formula & symmetry & case & theory & result \\
\hline
CdHg$_{3}$Br$_{8}$ & P-42m & under biaxial strain of +2% in the (001) plane, other dimensions fixed & PBE+D3(BJ) & strain energy 2.540 meV atom⁻¹; mean biaxial stress (tension positive) 0.662 GPa \\
Sc$_{2}$AsPO$_{8}$ & I-4m2 & under biaxial strain of +0.75% in the (001) plane & GGA-PBE & computed min. direct gap 4.289 eV \\
SnGe3O8 & Immm & -0.8% uniaxial strain along [010] & HSE06@PBE & computed E$_{gap}$ 3.06 eV \\
Ge$_{2}$SiN$_{4}$ & P2$_{1}$/m & under biaxial strain of +1% in the (001) plane & LDA & lattice constant a 7.912 Å; b lattice parameter 3.035 Å; c 7.838 Å; D$_{calc}$ 4.673 g/cm3; mean nearest-neighbour (NN) spacing 1.774 Å; min. N–1NN distance 1.723 Å \\